First-principles data

According to r2SCAN+rVV10, RhSe (space group Cmcm) has a geometric thickness of one layer (without vdW radii) of 2.97 Å, a bulk layer spacing d of 5.65 Å and a shortest distance between atoms in adjacent layers of 3.30 Å.
According to r2SCAN+rVV10, ScPSe3S (space group P-1) has a geometric thickness of one layer (without vdW radii) of 5.20 Å, a bulk layer spacing d of 6.92 Å and a shortest distance between atoms in adjacent layers of 3.62 Å.
According to r2SCAN+rVV10, antimony(III) oxyfluoride (space group Pbca) has a geometric thickness of one layer (without vdW radii) of 5.17 Å, a bulk layer spacing d of 6.09 Å and a shortest distance between atoms in adjacent layers of 2.78 Å.
At the r2SCAN+rVV10 level, RuLa₄N (space group C2/m) shows a geometric thickness of one layer (without vdW radii) of 2.99 Å, a bulk layer spacing d of 6.42 Å and a shortest distance between atoms in adjacent layers of 4.19 Å.
According to r2SCAN+U+rVV10, Ca2FeO3Br (space group P4/nmm) has a geometric thickness of one layer (without vdW radii) of 12.04 Å, a monolayer strain on release from the crystal of -0.2 %, a bulk layer spacing d of 14.70 Å and a shortest distance between atoms in adjacent layers of 3.84 Å.
According to r2SCAN+rVV10, C2H6CuISe (space group P21/c) has a geometric thickness of one layer (without vdW radii) of 6.30 Å, a bulk layer spacing d of 7.59 Å and a shortest distance between atoms in adjacent layers of 2.63 Å.
According to r2SCAN+rVV10, AlMgC (space group R-3m) has a geometric thickness of one layer (without vdW radii) of 5.87 Å, a monolayer strain on release from the crystal of -0.2 %, a bulk layer spacing d of 8.40 Å and a shortest distance between atoms in adjacent layers of 3.21 Å.
According to r2SCAN+rVV10, PdSe2 (space group P-3m1) has a geometric thickness of one layer (without vdW radii) of 2.67 Å, a monolayer strain on release from the crystal of -2.3 %, a bulk layer spacing d of 4.90 Å and a shortest distance between atoms in adjacent layers of 3.16 Å.
According to r2SCAN+rVV10, CrGaSe₃ (space group P2₁/m) has a geometric thickness of one layer (without vdW radii) of 7.19 Å, a monolayer strain on release from the crystal of 0.0 %, a bulk layer spacing d of 10.00 Å and a shortest distance between atoms in adjacent layers of 3.80 Å.
At the r2SCAN+rVV10 level, CuGeSe₃ (space group C2/m) shows a geometric thickness of one layer (without vdW radii) of 8.26 Å, a bulk layer spacing d of 9.86 Å and a shortest distance between atoms in adjacent layers of 3.69 Å.
According to r2SCAN+U+rVV10, VOBrCl (space group C2) has a geometric thickness of one layer (without vdW radii) of 3.52 Å, a bulk layer spacing d of 6.13 Å and a shortest distance between atoms in adjacent layers of 3.71 Å.
According to r2SCAN+rVV10, CH₄LiO₃P (space group P2₁/c) has a geometric thickness of one layer (without vdW radii) of 8.13 Å, a bulk layer spacing d of 9.12 Å and a shortest distance between atoms in adjacent layers of 2.49 Å.